Calculated properties

HSE06 predicts that Al2BP3 (space group #44) (ε_biax = +0.75% in the (001) plane) has a calculated band gap of 1.6 eV.

LDA predicts that AlZnAu2Mg (space group #156) has a formation energy of -0.4 eV/atom.

HSE06 predicts that AgPt4Y (space group #216) has a calculated band gap of 0.0 eV.

r²SCAN gives InSbTe3 (space group #11) a formation energy of -0.2 eV/atom.

LDA predicts that PtNbTa2S8 (space group #25) has a density of states within about 0.4 eV of the Fermi level of 0.538 states/eV per atom.

HSE12s gives Ag3NbTa (space group #63) a calculated band gap of 0.0 eV.

r²SCAN gives Ti2VPd3Ge3 (space group Amm2) (remark: not the ground state; doubtful) a density of 8.276 g/cm³, a mean distance to the nearest neighbour of 2.536 Å, a lattice constant a of 3.712 Å, a lattice constant b of 11.30 Å, a lattice constant c of 6.539 Å and a mean distance from the V site to its 11 nearest neighbours of 2.834 Å.

PET-MAD-S 1.6 (machine-learned potential) gives Ba4N2HI (space group #166) (uniaxially strained by +0.75% along [0001]) a volume of 28 Å³/atom.